Calculated properties

Formula	Space group	Functional	Result
La2Co2O3Se2	I4/mmm	r2SCAN	mean Bader charge (La) 2.06 e; mean Bader charge (Co) 1.06 e; mean Bader charge (O) -1.32 e; mean Bader charge (Se) -1.13 e
Heusler LaAg2In	-	r2SCAN	mean Bader charge (La) 1.45 e; mean Bader charge (Ag) -0.65 e; mean Bader charge (In) -0.16 e
C26H26Br2CuN6O2S2	P-1, no. 2	r²SCAN+rVV10	mean Bader charge (N) -1.33 e; mean Bader charge (H) 0.14 e; mean Bader charge (Cu) 1.18 e; mean Bader charge (C) 0.27 e; mean Bader charge (O) -1.23 e; mean Bader charge (S) 0.10 e
Ra2CaReO6	Fm-3m, no. 225	r2SCAN	mean Bader charge (Ra) 1.63 e; mean Bader charge (Ca) 1.57 e; mean Bader charge (Re) 2.82 e; mean Bader charge (O) -1.27 e
Cs2KScBi2	Ibam, no. 72	r²SCAN+rVV10	mean Bader charge (Cs) 0.69 e; mean Bader charge (K) 0.71 e; mean Bader charge (Sc) 1.51 e; mean Bader charge (Bi) -1.80 e
MgZr4Ru5	P4/mmm, no. 123	r2SCAN	mean Bader charge (Mg) 1.57 e; mean Bader charge (Zr) 1.54 e; mean Bader charge (Ru) -1.55 e
PtCr2O6	Pnnm, no. 58	r²SCAN+U	mean Bader charge (Pt) 1.74 e; mean Bader charge (Cr) 2.05 e; mean Bader charge (O) -0.97 e
dhcp iron monohydride	-	r2SCAN	mean Bader charge (Fe) 0.45 e; mean Bader charge (H) -0.45 e
Pd6SbAs2	C2/m, no. 12	r2SCAN	mean Bader charge (Pd) -0.15 e; mean Bader charge (Sb) 0.58 e; mean Bader charge (As) 0.16 e
cesium hexafluoroplatinate(IV) (Cs2PtF6)	P-3m1, no. 164	r2SCAN	mean Bader charge (Cs) 0.94 e; mean Bader charge (Pt) 2.00 e; mean Bader charge (F) -0.65 e
Zr4Pt2In5	P2/m, no. 10	r2SCAN	mean Bader charge (Zr) 1.46 e; mean Bader charge (Pt) -1.70 e; mean Bader charge (In) -0.48 e
NaVBr4	P-1	r²SCAN+U+rVV10	mean Bader charge (Na) 0.86 e; mean Bader charge (V) 1.63 e; mean Bader charge (Br) -0.62 e
K2CdZrO4	P2/m, no. 10	r2SCAN	mean Bader charge (K) 0.82 e; mean Bader charge (Cd) 1.24 e; mean Bader charge (Zr) 2.61 e; mean Bader charge (O) -1.37 e
Ba2Yb(BO3)2Cl	P21/m	r2SCAN	mean Bader charge (Ba) 1.63 e; mean Bader charge (Yb) 2.23 e; mean Bader charge (B) 2.40 e; mean Bader charge (O) -1.57 e; mean Bader charge (Cl) -0.83 e
BaCaAgZn	Amm2, no. 38	r2SCAN	mean Bader charge (Ba) 1.07 e; mean Bader charge (Ca) 1.27 e; mean Bader charge (Ag) -1.38 e; mean Bader charge (Zn) -0.96 e
Cu3Se8	R-3, no. 148	r2SCAN	mean Bader charge (Cu) 0.54 e; mean Bader charge (Se) -0.20 e